## RbCdSbBr3Cl3 (P1)
r2SCAN results
remark: doubtful
hole effective mass (harmonic mean over directions): 3.697 m_0

## Li2PtBr6 (P-31m)
LDA results
hole effective mass (harmonic mean over directions): 1.630 m_0

## LaZnPS (R-3m)
r2SCAN+SOC results
hole effective mass (harmonic mean over directions): 0.463 m_0

## AsSeCl (P3m1), sheet, layer count 1
r2SCAN+D3(BJ) results
hole effective mass (harmonic mean over directions): 0.765 m_0

## Sr2CdTeO6 (C2/m)
r2SCAN results
remark: doubtful
hole effective mass (harmonic mean over directions): 2.253 m_0

## HfSe2 (Pca21)
r2SCAN results
hole effective mass (harmonic mean over directions): 0.290 m_0

## CsRbNa2SeS (Imm2)
LDA results
hole effective mass (harmonic mean over directions): 1.148 m_0

## YSiTe3 (P-31m), sheet, 2-layer slab
rVV10 results
hole effective mass (harmonic mean over directions): 0.244 m_0